Ba3Mg2Al7 (space group R-3m), Hg_Al (6-fold site), 1 in 28 | DFT (PBEsol) (remark: doubtful) | substitution energy E_sub: -0.27 eV
scheelite-type BaMoO4 (space group I41/a), Gd substituting for Mo, 1 in 4 | HSE06 hybrid DFT | substitution energy E_sub: 5.15 eV
Y2AuCuSi2 (space group P-6m2), Zn_Cu, 1 in 4 | SOGGA | substitution energy E_sub: 0.07 eV
rhombohedral LaAlO3 (space group R-3c), Ag substituting for Al, 1 in 8 | DFT (PBEsol) | substitution energy E_sub: 9.84 eV
normal spinel MgAl2O4, Pb_Mg, 1 in 8 | DFT-LDA (remark: doubtful: it includes the strain energy of another functional's geometry) | substitution energy E_sub: 6.28 eV
SiN2 (space group Pa-3), Ru substituting for Si, 1 in 16 | HSE06 hybrid DFT (remark: doubtful: it includes the strain energy of another functional's geometry) | substitution energy E_sub: 5.09 eV
AuSnSb (space group R3), Zn_Au (site 1 of 3), 1 in 12 | DFT (PBEsol) | substitution energy E_sub: 0.27 eV
zinc-blende AlAs (space group F-43m), substitutional bromine on the arsenic site, site fraction 1/27 | DFT (PBEsol) (remark: doubtful) | substitution energy E_sub: 1.76 eV
YCuBC (space group P4/nmm), Co_Cu, 1 in 8 | TM (remark: doubtful: it includes the strain energy of another functional's geometry) | substitution energy E_sub: -0.33 eV
Hf2TaMoSi2 (space group Pmc2_1), Nb_Ta, 1 in 4 | PET-MAD-S 1.6 (machine-learned potential) | substitution energy E_sub: -0.06 eV
Y2Sc2GaN5 (space group R3m), Zr substituting for Sc (site 2 of 2), 1 in 6 | PET-OMat-S (machine-learned potential) | substitution energy E_sub: -0.27 eV
B11 TiAu, Y_Ti, 1 in 16 | SevenNet-0 (machine-learned potential) | substitution energy E_sub: 0.22 eV
CoIn (space group P6/mmm), Mg_In (site 2 of 2), 1 in 18 | r2SCAN meta-GGA (remark: doubtful) | substitution energy E_sub: 0.12 eV
In4Ga3AlSb8 (space group Pm), Si_Ga (site 1 of 3), 1 in 6 | AM05 (remark: doubtful: it includes the strain energy of another functional's geometry) | substitution energy E_sub: 1.14 eV
fluorite-type AuAl2, Sc_Au, 1 in 16 | BEEF-vdW (remark: doubtful: it includes the strain energy of another functional's geometry) | substitution energy E_sub: 2.00 eV
Sc6SnSe5 (space group C2/m), Al_Sc (site 1 of 2), 1 in 24 | r2SCAN meta-GGA | substitution energy E_sub: 2.68 eV
β-InSe (space group P6_3/mmc), Sc_Se, 1 in 16 | rVV10 (remark: doubtful) | substitution energy E_sub: 1.41 eV
ZrSi2 (space group C2/c), W_Zr, 1 in 10 | r2SCAN+SOC (remark: doubtful: it includes the strain energy of another functional's geometry) | substitution energy E_sub: 2.97 eV
Ca3La3Sn4 (space group Amm2), Zr substituting for La (site 1 of 2), 1 in 9 | DFT (PBEsol) | substitution energy E_sub: 1.35 eV
MgCu2SiS4 (space group Pmn2_1), Lu_Mg, 1 in 4 | DFT (PBEsol) | substitution energy E_sub: 0.42 eV
CaLa2CoO6 (space group R-3), Zr_La, 1 in 8 | r2SCAN+rVV10 (remark: doubtful) | substitution energy E_sub: -0.26 eV
MgCdZn2Se4 (space group I-42m), P_Se, 1 in 16 | HSE06 hybrid DFT (remark: doubtful: it includes the strain energy of another functional's geometry) | substitution energy E_sub: 2.80 eV
SrRh2P2 (space group P3_221), Fe_Rh (site 2 of 2), 1 in 12 | DFT (PBEsol) | substitution energy E_sub: 0.67 eV
ZrPd2Sb (space group P6_3/mmc), Si_Sb, 1 in 8 | PET-MAD-S 1.6 (machine-learned potential) | substitution energy E_sub: -0.45 eV
BaHfAs2O8 (space group P-3), Sb substituting for As, 1 in 6 | DFT (PBEsol) | substitution energy E_sub: 1.00 eV
Ti2Ru (space group I4/mmm), Mo_Ti, 1 in 18 | r2SCAN-L (remark: doubtful: it includes the strain energy of another functional's geometry) | substitution energy E_sub: 0.27 eV
Sr2Pd4PSb3 (space group P-4m2), As_P, 1 in 4 | HSE06 hybrid DFT | substitution energy E_sub: -0.42 eV
chalcopyrite ZnGeP2, Pb_Zn, 1 in 8 | HSE06 hybrid DFT | substitution energy E_sub: 3.23 eV
cubic ZrV2O7 (space group Pa-3), Lu_Zr, 1 in 4 | MS0 (remark: doubtful: it includes the strain energy of another functional's geometry) | substitution energy E_sub: 2.77 eV
Ti4Ga5Sn (space group P4/m), Ge_Ga (next to 5 Ga, 1 Sn and 6 Ti), 1 in 15 | r2SCAN meta-GGA | substitution energy E_sub: 0.19 eV
rock-salt ScN (space group Fm-3m), Cd substituting for Sc, 1 in 27 | r2SCAN meta-GGA | substitution energy E_sub: 6.61 eV
PtTe2 (space group P-3m1), Ag_Pt, 1 in 9 | DFT-LDA (remark: doubtful: it includes the strain energy of another functional's geometry) | substitution energy E_sub: 1.17 eV